Sr2Pb4I5Br7 (space group Pm); rVV10; average bond length from Br to its 3 closest atoms: 3.089 Å; average bond length from I to its 3 closest atoms: 3.278 Å
monoclinic Mg2Ac2Ge2IBr (space group P2/m, No. 10); rev-vdW-DF2; average bond length from Br to its 3 closest atoms: 3.208 Å; average bond length from I to its 3 closest atoms: 3.424 Å